Computed values

[GGA-PBEsol] Ga3Fe (P4_2/mnm), Fe-site Re (Re_Fe), 1 out of 8: total spin moment ms of the cell = 0.928 μB, largest local magnetic moment (spin contribution) = 0.635 μB
[r²SCAN] V2Ru, (0001) film, about 13 Å thick ({111} on the underlying cubic axes): vacuum work function = 4.0 eV
[TASK] Al2MgSe4 (P-42m), neutral Se-on-Mg antisite defect (Se_Mg), periodic cell with 28 atoms: calculated max. energy gap near EF = 1.801 eV, calculated occupied-unoccupied gap = 1.801 eV
[r²SCAN] Cu2AgNi (R3m): cell volume per atom = 13 A^3/atom